{"formula": "Ni4RhAl5", "sg": "P4/mmm", "xc": "r²SCAN", "formation energy [eV/atom]": -0.76}
{"formula": "C₈H₁₅FN₆O₄S", "sg": "P1̄, triclinic", "xc": "r2SCAN+rVV10", "formation energy [eV/atom]": -0.46}
{"formula": "As₂CrMgO₇", "sg": "P2₁/c, monoclinic", "xc": "r2SCAN+U", "formation energy [eV/atom]": -1.89}
{"formula": "AsCa₂NiO₆", "sg": "P2₁/m, monoclinic", "xc": "r2SCAN+U", "formation energy [eV/atom]": -2.14}
{"formula": "Sc2HfAs2", "sg": "P4/mbm", "xc": "r²SCAN", "formation energy [eV/atom]": -1.17}
{"formula": "La₆Pd₃Rh", "sg": "P2₁/c, monoclinic", "xc": "r²SCAN", "formation energy [eV/atom]": -0.64}
{"formula": "As₃Ra", "sg": "C2/m, monoclinic", "xc": "r2SCAN+rVV10", "formation energy [eV/atom]": -0.72}
{"formula": "H₈K₃LiZn₂", "sg": "P3̄m1, trigonal", "xc": "r²SCAN", "formation energy [eV/atom]": -0.31}
{"formula": "Rb3CuPd2F9", "sg": "C2/m", "xc": "r²SCAN", "formation energy [eV/atom]": -2.21}
{"formula": "A-site-ordered perovskite YCu3Mn4O12", "sg": "Im-3", "xc": "r2SCAN+U", "formation energy [eV/atom]": -1.86}
{"formula": "CsNbSe₄Tl₂", "sg": "I222, orthorhombic", "xc": "r2SCAN+rVV10", "formation energy [eV/atom]": -0.85}
{"formula": "In₃Sr", "sg": "Cmcm, orthorhombic", "xc": "r²SCAN", "formation energy [eV/atom]": -0.45}